{"compound": "amorphous HfO2 on amorphous In2O3", "system": "In atom (bonded to 5 O at 2.07 to 2.24 Å; 3.1 Å from the defect's centre; 3.3 Å into the amorphous In2O3 from the interface) at an O vacancy with added N (charge +4; spin moment 1 μB; 0.3 Å into the amorphous In2O3 from the interface) in a stack", "method": "PBEsol ΔSCF on HSE06 geometries", "remark": "atoms' shifts narrowly missed their lab check; one small model of the interface; includes a wider rearrangement of the stack; atoms move off their sites", "initial-state part of the In 3d shift (relative to the same atom without the defect) [eV]": 0.86, "final-state (screening) part of the In 3d shift (relative to the same atom without the defect) [eV]": -0.06}